{"compound": "CaPtPdGa2", "space_group": "I-4m2, tetragonal", "method": "r2SCAN+SOC", "density of states within about 0.4 eV of the Fermi energy [states/eV per atom]": 0.448}
{"compound": "TiRh5As", "space_group": "P4/mmm", "method": "TM", "density of states within about 0.4 eV of the Fermi energy [states/eV per atom]": 0.787}
{"compound": "TiTa2C2", "space_group": "C2/c", "system": "O substituting for C, 1 in 12", "method": "BEEF-vdW", "density of states within about 0.4 eV of the Fermi energy [states/eV per atom]": 0.496}
{"compound": "TaNb3Au8", "space_group": "Immm, orthorhombic", "method": "DFT-PBEsol", "density of states within about 0.4 eV of the Fermi energy [states/eV per atom]": 0.351, "GH [GPa]": 76.36, "Hill-averaged Young's modulus [GPa]": 204.4, "maximum zone-centre vibrational frequency of the computational cell [cm-1]": 202.1, "alloy formation enthalpy from the P6/mmm parent compounds NbAu2 and TaAu2 [meV/atom]": -1.294, "VRH Poisson's ratio": 0.338}
{"compound": "CrAl7", "space_group": "Fm-3m", "method": "rev-vdW-DF2", "density of states within about 0.4 eV of the Fermi energy [states/eV per atom]": 0.521, "spin polarization near the Fermi level [%]": -3.76, "highest spin moment of any atom [μ_B]": 2.716}
{"compound": "Sc4SbTe3", "space_group": "I4/mmm, tetragonal", "system": "neutral interstitial Sc, 32-site supercell", "method": "DFT-PBEsol", "density of states within about 0.4 eV of the Fermi energy [states/eV per atom]": 0.748}
{"compound": "Ti6ZnBi", "space_group": "P-6m2, hexagonal", "method": "DFT (r2SCAN)", "remark": "doubtful: the average over energy may be far from the value at the Fermi level itself, and can even change the other way", "density of states within about 0.4 eV of the Fermi energy [states/eV per atom]": 1.094}
{"compound": "Mg2InBi", "space_group": "P4/mmm, tetragonal", "system": "Sn substituting for Bi, 1 out of 8", "method": "WC", "density of states within about 0.4 eV of the Fermi energy [states/eV per atom]": 0.382}